A C atom (in C2H7O3Si; bonded to 3 H and O; one of 2 alike) of the adsorbed product of the step O-Si(nPr)(OMe)2* + H2O → O-Si(OH)(OMe)2* + C3H8 (earlier: Si(nPr)(OMe)3 binds at O-H and loses OMe as MeOH) on α-cristobalite SiO$_{2}$(101) surface with 4.9 single silanol groups per nm² (surface coverage 0.61 nm⁻²) was studied in HSE06 ΔSCF on r2SCAN+rVV10 geometries (remark: its lab check passed, but had no case like this; the product may have lower forms), where its core-level C 1s binding energy (from the vacuum level of the adsorbate-free surface, calibrated to one measured line) equals 292.15 eV.

Within r2SCAN+rVV10, one CH4 molecule in organosilicate glass (SiCOH) with CH2 as a quarter of its bridges (modelled as Si32C16O48H32) (at one cell's bottleneck, in a ring of 8 Si, 3 C and 5 O atoms, centred 1.76 Å from the nearest atom of the undisturbed glass, closest contact H to H 1.90 Å) (remark: the glass is a bond-switching model) is found to have a length of the hop over the barrier of 4.0 Å, a largest net move of an atom of the glass in the hop over the barrier of 1.9 Å, a barrier of that single hop from its shallower side (at coarser settings) of 0.05 eV and a barrier of that single hop from its deeper side (at coarser settings) of 1.02 eV.

Within r2SCAN meta-GGA, an added zinc atom in amorphous SiOₓ at x = 1.5 (electron chemical potential at midgap) (remark: not checked against measurements; the glass is a bond-switching model; no lower charge was tried) is found to have a most stable charge state of 0.00 e.

An O atom (bonded to 4 In at 2.12 to 2.29 Å) in amorphous In-Ga-Zn-O (In:Ga:Zn = 10:1:1) (defect-free, melt-quenched sample 2) was studied in HSE06 on r2SCAN geometries (remark: such values missed their lab check; a learned potential made the glass), where its quadrupole coupling C_Q of ¹⁷O equals -3.15 MHz.

Within LAK on r2SCAN geometries, an O atom (neighbours Zn at 2.10 Å (which has 4 O), In at 2.15 Å (5 O), In at 2.16 Å (3 O), In at 2.36 Å (6 O); 2.87 Å from the defect) at an O vacancy (charge +1; the missing O was bonded to 2 In and 1 Zn; nearest metals In at 2.0 Å, In at 2.5 Å, Zn at 2.7 Å, Ga at 3.3 Å and In at 3.6 Å) in amorphous InGaZnO4 of low density (4.75 g/cm³) (remark: a learned potential made the glass; this form is never the stable one in HSE06) is found to have a net s spin on the atom (in its PAW sphere) of 0.006 electrons and a net p spin on the atom (in its PAW sphere) of 0.072 electrons.

Within ωB97M-V/SMD//B3LYP-D4, the first transition state in the aqueous cleavage of the Si-Si bond of Si(SiH3)(SnH3)(OH)-SiH3 (a cluster model of SiGeSn) by HF (3 further explicit waters, etchant at 1 mol/L, associative path; at this point: Si-F forms and 2 H transfers) is found to have a Si-Si Wiberg bond order (bond to the leaving group) of 0.95, an intrinsic atomic orbital charge on the central Si of 0.62 e, an intrinsic atomic orbital charge on the leaving Si of 0.34 e and a Si-F Wiberg bond order (forming bond) of 0.21.

PCl3 adsorbed on Si(100)-(2×1), with one H on each dimer atom (1.18 nm² cell) was studied in r2SCAN+rVV10 (remark: not checked against measurements), where its molecular adsorption energy (negative if bound) equals -0.32 eV.

the gas-phase ion-pair formation e⁻ + MoO2Cl2(OMe2) → MoO2Cl2⁻ + Me2O⁺ + e⁻ was studied in PBE0-D3(BJ)//ωB97X-D3(BJ) (remark: not checked against measurements), where its thermochemical threshold energy at 0 K equals 7.40 eV.

Within rev-vdW-DF2, the reaction Al(CH3CH(CH2)CH3)3Cl* + CoCl* → Al(CH3CH(CH2)CH3)2Cl* + Co(CH3CH(CH2)CH3)Cl* on Al/Co-terminated CoAl(110) (remark: this method puts whole depositions too far uphill; the program warned about an electronic state) is found to have a reaction energy (each species adsorbed separately) of -0.72 eV.

Within DFT-LDA, tetragonal (P42/nmc) ZrO2 with Gd on 6.25% of the cation sites, Ge on 3.12% of the cation sites and compensating vacancies on 1.56% of the O sites (stress-free, one quasi-random Zr29Gd2GeO63 cell) (remark: not checked against measurements) is found to have a mean optical permittivity of 5.47.

The Ir interstitial (Ir$_{i}$) in baddeleyite-type hafnia (spin state with total moment 0 μB for defect charge +1 and 1 μB for defect charge 0) was studied in DD-r2SCAN (remark: one charge is never the lowest (negative U); such values missed their lab check), where its relaxation energy (charge +1, from the geometry of charge 0) equals 2.11 eV, its Huang Rhys factor (charge +1, from the geometry of charge 0) equals 85, its effective phonon energy (charge +1, along the +1/0 configuration coordinate) equals 22 meV, its relaxation energy (charge 0, from the geometry of charge +1) equals 0.79 eV, its Huang Rhys factor (charge 0, from the geometry of charge +1) equals 30 and its effective phonon energy (charge 0, along the +1/0 configuration coordinate) equals 19 meV.

Within r2SCAN meta-GGA, Ag at the (10-12)[1-210] symmetric tilt grain boundary in hcp Ru (substituting for Ru, 5.84 solute atoms per nm²) is found to have a shortest Ag-Ru distance of 2.65 Å, a shortest Ag-Ag distance of 2.70 Å, a Bader charge of the Ag solute of -0.03 e and an expansion normal to the boundary, relative to the clean one of 0.22 Å.

Within DFT-LDA, polar orthorhombic (Pca21) Hf0.5Zr0.5O2 ((111) film at 0% biaxial strain, one quasi-random Hf16Zr16O64 cell, uniform polarization reversal through the tetragonal structure) (remark: not checked against measurements) is found to have a switching barrier of 57.6 meV per formula unit and a spontaneous polarization (half the charge switched along c) of 56.6 μC/cm².

Hf(NO3)4 adsorbed on a full inhibitor layer of acetylacetone (enol) (bound by Hacac → C5H7O2* + ½ H2; 2.7 per nm²) on bare Cu(111) (1.48 nm² cell) was studied in transition-state theory on r2SCAN+rVV10 (remark: not checked against measurements; the inhibitors move aside, over an unknown barrier; with estimated vibrations), where its Arrhenius activation energy of molecular desorption (250 °C) equals 1.82 eV, its log10 of the prefactor of molecular desorption in s⁻¹ (250 °C) equals 17.8, its log10 of the rate constant of molecular desorption in s⁻¹ (150 °C) equals -4.0, its log10 of the rate constant of molecular desorption in s⁻¹ (250 °C) equals 0.2 and its log10 of the rate constant of molecular desorption in s⁻¹ (350 °C) equals 3.0.

A Cr substitutional on Si (Cr$_{Si}$) in beta-silicon nitride (charge +1, spin 1/2, about Cs symmetry, nucleus: Cr with 4 N at 1.77 to 1.79 Å, part of the defect and with the most spin) was studied in PBEsol on HSE06 geometries, where its net spin on the atom (in its Voronoi cell) equals 0.970 electrons.

Within r2SCAN+rVV10, P21/c-phase ZrO$_{2}$ doped with silicon (6.25% of cations) and containing uncompensated oxygen vacancies (3.12% of oxygen sites) (σ = 0, single SQS configuration, Zr$_{30}$Si$_{2}$O$_{62}$) (remark: not checked against measurements) is found to have a Hill bulk modulus of 196 GPa and a Hill shear modulus of 84 GPa.